Simulation summary

Within harmonic transition-state theory on RPBE//rev-vdW-DF2, the splitting of adsorbed C2 into 2 adsorbed carbon atoms on the (0001) face of Ti5Si3 terminated by silicon and titanium (remark: the program warned about an electronic state; an adsorbed atom has sunk below the surface) is found to have a log₁₀ of the forward rate constant kf (s⁻¹) at 200 °C of 9.6, a log₁₀ of the forward rate constant kf (s⁻¹) at 300 °C of 10.2, a log₁₀ of the forward rate constant kf (s⁻¹) at 400 °C of 10.7 and a log10 kb (s⁻¹ per site, unit coverages) at 300 °C of -19.8.

the gas-phase ligand exchange InCl3 + Si(CH3)3(N(CH3)2) → In(N(CH3)2)Cl2 + SiCl(CH3)3 was studied in ωB97M-V//ωB97X-D3(BJ), where its Eckart transmission coefficient for the highest-energy transition state at 100 °C equals 1, its Eckart transmission coefficient for the highest-energy transition state at 200 °C equals 1, its Eckart transmission coefficient for the highest-energy transition state at 300 °C equals 1 and its Eckart transmission coefficient for the highest-energy transition state at 400 °C equals 1.

Within DD-RSH-CAM, a Be-for-Ga substitution (BeGa) in beta-Ga2O3 (Wyckoff position 4i, 4-fold coordinated by O, average bond length 1.85 Å) (remark: this charge state isn't settled) is found to have a shortest Be–O separation, defect charge +3 of 1.52 Å and an off-centre displacement of the Be atom at charge +3 of 1.63 Å.

the reaction Ru(cymene)(chd)* → Ru(cymene)* + chd* on Ru(0001) precovered with 5.7 NH per nm² (1.59 nm² cell, chd: 1,3-cyclohexadiene, cymene: p-cymene) was studied in optB88-vdW//rev-vdW-DF2 (remark: the same calculation in rev-vdW-DF2 missed its lab check on clean surfaces' barriers; the barrier may be too high, as the path starts above the reactants' lowest state; the clean surface's value is doubtful; it binds differently on the clean surface), where its ΔEa,app (covered − clean), with gas-phase reference states equals 1.88 eV.

Within HISS, V_Si near the SiO2/Si0.5Ge0.5(001) interface (Si0.5Ge0.5 strain-relaxed) (Si0.5Ge0.5 side of interface 2, d = 8.9 Å, NN = 2 Ge + 2 Si) (remark: one site in one model; one charge is only metastable; a nearby site is lower; a lower state of another sort isn't counted; the same calculation in HSE06 missed its lab check) is found to have a trap energy ET − EV for the -2/-3 transition, with respect to the Si0.5Ge0.5 valence band of 1.27 eV and a trap energy ET − EV for the -3/-4 transition, with respect to the Si0.5Ge0.5 valence band of 1.66 eV.

An O atom (bonded to 2 In and 1 Ga at 1.82 to 2.17 Å) in amorphous ternary oxide containing indium and gallium in a mole ratio of 2 to 1 (pristine, quenched model 8) was studied in LAK on r²SCAN geometries (remark: such values missed their lab check; a learned potential made the glass), where its NQCC C_Q for ¹⁷O equals 3.24 MHz.

Within rev-vdW-DF2, CH3CH(CH3)OH adsorbed on the Mo(110) surface precovered with 1.7 × 10^14 C6H6/cm² (A = 1.75 nm²) is found to have a total net Bader charge summed over the adsorbate atoms of -0.09 e, a change in surface work function after adsorption of -0.37 eV and a largest harmonic frequency of the adsorbed species of 3277 1/cm.

gaseous InCl2Br (name: bromodichloroindium) was studied in binary-encounter-Bethe (BEB) theory on G0W0 levels//ωB97X-D3(BJ) (remark: not checked against measurements), where its electron-impact TICS at 12 eV equals 0.171 Å², its electron-impact TICS at 15 eV equals 2.34 Å², its electron-impact TICS at 20 eV equals 5.98 Å², its electron-impact TICS at 30 eV equals 10.4 Å², its electron-impact TICS at 50 eV equals 13.9 Å² and its electron-impact TICS at 70 eV equals 14.5 Å².

Within HSE06, an As-for-Mg substitution (AsMg) in MgZnSe2 (space group P-4m2) (ordered alloy, elemental reference states for all atomic chemical potentials) (remark: not checked against measurements) is found to have a defect formation energy at mid-gap of 4.00 eV, a q minimizing the formation energy E_f(q) at EF = Eg/2 above the VBM of 1 e, a formation energy at the VBM for charge state +2 of 2.08 eV, a formation energy at the VBM for charge state +1 of 2.53 eV, a formation energy at the VBM for charge state 0 of 4.52 eV and a formation energy at the VBM for charge state -1 of 6.97 eV.

CoAl (space group Pm-3m) (uniaxial tension along [100] superimposed on a constant hydrostatic pressure of 4 GPa, other stress components relaxed, stress and strain relative to the hydrostatic state) was studied in r2SCAN (remark: run without spin, though a magnetic state lies lower at the highest stress), where its tensile Cauchy stress σ at a strain of 15% equals 21.0 GPa, its tensile Cauchy stress σ at a strain of 17.5% equals 21.8 GPa, its tensile Cauchy stress σ at a strain of 20% equals 22.4 GPa, its tensile Cauchy stress σ at a strain of 22.5% equals 23.4 GPa and its tensile Cauchy stress σ at a strain of 25% equals 24.8 GPa.

Within LAK on r²SCAN geometries, InAlP2 (P-4m2) containing 1.4×10²¹ Mg atoms/cm³ in place of 12.5% of the Al atoms (ordered alloy, neutral dopants in a periodic supercell, undoped r2SCAN lattice parameters, without SOC) (remark: not checked against measurements) is found to have a Fermi level penetration into the valence band (rigid bands of the pure host, same hole density) of 0.282 eV and a g(EF) of the undoped host in the rigid-band model at equal hole concentration of 9.7e+21 per eV per cm³.

the aqueous oxidation of the Si-Si bond of SiH3-SiH3 (a cluster model of silicon) by H2O2 with HCl (3 further explicit waters, etchant at 1 mol/L, its parts already together, multistep oxidation) was studied in B3LYP-D4/C-PCM (remark: this method missed its lab check; the vibrations don't confirm a saddle), where its ΔG at 25 °C from the lower to the upper of the two points defining the ωB97M-V barrier equals 138.2 kJ mol⁻¹.

Dissolved Fe in Hf (space group P63/mmc) was studied in RPBE on r²SCAN geometries (remark: the same calculation in r2SCAN missed its lab check on differences between solutes), where its equilibrium activation enthalpy of vacancy-assisted diffusion, with its most stable site as the zero of energy equals 2.86 eV.

Within r2SCAN, the Be-Te pair (BeGa–TeAs) in ZB GaAs (charge 0, C3v symmetry, local vibrational mode: the highest of 2, 2-fold degenerate) is found to have a proportion of the vibrational mode's kinetic energy localised on the beryllium of the defect of 0.93, a proportion of the vibrational mode's kinetic energy carried by an As neighbour 2.27 Å away from the Be of the defect (greatest share of 3 such neighbours) of 0.02, a fractional contribution to the mode's kinetic energy from the 2nd largest contributor of 3 arsenic atoms 2.27 Å from the defect's beryllium of 0.02 and a mode kinetic energy fraction on As at 2.27 Å from the defect Be atom (3rd highest value among 3 such neighbors) of 0.02.

One N2 molecule in amorphous InGaZnO4 (at one cell's bottleneck, centred 0.66 Å from the nearest atom of the undisturbed glass, closest contact N to Zn 2.24 Å) was studied in PBE0-D3(BJ) on r²SCAN+rVV10 geometries (remark: not checked against measurements; a learned potential made the glass; bonds of the glass change; one of the path's saddles is unconfirmed, so the barrier may be too low; a lower path may be missing), where its permeation barrier (highest point on the lowest-barrier path through the glass, relative to the free gas) equals 3.92 eV and its diffusion energy barrier ΔE_diff (top of the easiest pathway through the glass, with the lowest-energy site as zero) equals 2.56 eV.

Within ωB97M-V//ωB97X-D3(BJ), the gas-phase protolysis Co(CH2CHCH2)(CO)3 + (CH3)2NNH2 → Co(CH3N(CH3)NH)(CO)3 + CH3CHCH2 is found to have an Eckart transmission coefficient for the highest-energy transition state at 100 °C of 5.8, an Eckart transmission coefficient for the highest-energy transition state at 200 °C of 2.7, an Eckart transmission coefficient for the highest-energy transition state at 300 °C of 1.9 and an Eckart transmission coefficient for the highest-energy transition state at 400 °C of 1.6.